PdAu6In2 (C2/m), (010) surface, 6.2 Å film by HSEsol → workfunction 4.8 eV
Ru3RhCo3 (R3m), (11-20) surface, 3.9 Å film by DFT (r2SCAN) (remark: doubtful) → workfunction 4.2 eV
Sc3VRu4 (P4/mmm), (110) surface, 4.4 Å film by DFT (PBEsol) → workfunction 3.2 eV
MgYAl (P6̄2m, No. 189), (101̄0) slab, thickness t = 19.0 Å by r2SCAN+SOC → workfunction 3.3 eV
IrNi₂ (I4/mmm, No. 139), (001) slab, thickness t = 10.3 Å by HSE12 → workfunction 4.7 eV
HfAgZn, (101̄0) thin film, ≈13-Å-thick layer with the outermost Ag substituted by Au, indices in the ordered crystal's lattice basis by BEEF-vdW → workfunction 4.4 eV
Hf2PSe (R3m), (11-20) surface, 5.4 Å film by r2SCAN+rVV10 → workfunction 3.7 eV
YbPtGe (Pnma, No. 62), (001) slab, thickness t = 7.4 Å by hybrid DFT (HSE06) → workfunction 3.1 eV